Simulation summary

Task: estimate the rev-vdW-DF2 result for an adlayer of AlF on Rh(100) (1.16 nm² cell) (remark: not checked against measurements; lies above a mixture of thinner and denser layers in rev-vdW-DF2).
Answer: ΔE$_{ads}$ per adsorbate (mean, 5.2 nm^-2, negative = exothermic) -3.83 eV

Q: What does r2SCAN+rVV10//rev-vdW-DF2 give for an adlayer of cod on Al/Cu-terminated η2-CuAl(001) (axes b < c < a) (1.23 nm² cell, cod: 1,5-cyclooctadiene) (remark: not checked against measurements; the surface itself rearranges)?
A: The ΔE$_{ads}$ per adsorbate (mean, 3.2 nm^-2, negative = exothermic) is -1.04 eV.

Q: What does RPBE//rev-vdW-DF2 give for an adlayer of CO on Al-terminated Ni2Al3(10-11) (1.21 nm² cell) (remark: not checked against measurements; a forced packing, past saturation)?
A: The ΔE$_{ads}$ per adsorbate (mean, 13.2 nm^-2, negative = exothermic) is -0.13 eV.